DFT results

crystal  space group  method  result
Ca5Ge2Bi  I4/mcm  DFT (r2SCAN)  mean Bader charge (Ca) 1.31 e; mean Bader charge (Ge) -1.99 e; mean Bader charge (Bi) -2.24 e
SrHfVO5  C2/c  r2SCAN+U  mean Bader charge (Sr) 1.66 e; mean Bader charge (Hf) 2.73 e; mean Bader charge (V) 2.12 e; mean Bader charge (O) -1.30 e
Tl2TaF7  C2/c  DFT (r2SCAN)  mean Bader charge (Tl) 0.92 e; mean Bader charge (Ta) 3.28 e; mean Bader charge (F) -0.73 e
C9H10BrNO4S  P-1  r2SCAN+rVV10  mean Bader charge (C) 0.24 e; mean Bader charge (H) 0.13 e; mean Bader charge (O) -1.30 e; mean Bader charge (N) -1.42 e; mean Bader charge (S) 3.21 e; mean Bader charge (Br) -0.10 e
Ba3Hf2S7  Cmmm  r2SCAN+rVV10  mean Bader charge (Ba) 1.53 e; mean Bader charge (Hf) 2.24 e; mean Bader charge (S) -1.29 e
ordered LiHg0.5Zn0.5F4  C2/m  DFT (r2SCAN)  mean Bader charge (Li) 0.92 e; mean Bader charge (Hg) 1.71 e; mean Bader charge (Zn) 1.67 e; mean Bader charge (F) -0.65 e
Ta5Ru6Sb  Immm  DFT (r2SCAN)  mean Bader charge (Ta) 1.20 e; mean Bader charge (Ru) -1.04 e; mean Bader charge (Sb) 0.22 e
Zn(HF)2(AsF6)2  P-1  r2SCAN+rVV10  mean Bader charge (Zn) 1.57 e; mean Bader charge (As) 3.26 e; mean Bader charge (H) 0.77 e; mean Bader charge (F) -0.69 e